According to DFT-PBE, the monoclinic ordered Zr0.5Ti0.5O2(100) surface (C2/m) (d_slab = 10.3 Å) has an average nearest-neighbour interatomic distance of 1.979 angstrom, a slab thickness d between the centres of the outermost atoms of 9.090 angstrom and a smallest interatomic separation of 1.915 angstrom.
At the DFT-PBE level, the (010) surface of BiSbSeTe2 (Cm) (4.2 Å film) shows an average nearest-neighbour interatomic distance of 2.739 angstrom, a slab thickness d between the centres of the outermost atoms of 5.431 angstrom and a smallest interatomic separation of 2.576 angstrom.